* GaAs, lanthanum replacing gallium: hybrid DFT (HSE06) (remark: this charge state isn't settled) minimum La–As interatomic distance in charge state +2 2.86 Å, Δr(La) from the lattice site, q = +2 1.18 Å, minimum La–As interatomic distance in charge state 0 2.75 Å, Δr(La) from the lattice site, q = 0 1.10 Å
* zinc-blende InAs (F-43m), La on In's site: r2SCAN+rVV10 (remark: this charge state isn't settled) minimum La–As interatomic distance in charge state 0 2.84 Å, Δr(La) from the lattice site, q = 0 0.39 Å